We ran MACE-MPA-0 (machine-learned potential) on Hf3ZrN4O2 in Amm2 and found that its incompressibility is 127 GPa.